Simulation summary

formula & system & functional & shortest Ti-N bond distance [angstrom] & largest bonded Ti–N distance [angstrom] & surface–adsorbate Ti–S bond length [angstrom] \\
\hline
pristine TiN (100) facet & surface Ti atom (bonded to 5 N, and to S of the adsorbate; 0.1 Å below the adsorbate-free surface's top heavy atom) beside intact adsorbed H2S, at a coverage of 0.86/nm² & r2SCAN+rVV10 & 2.06 & 2.13 & 2.70 \\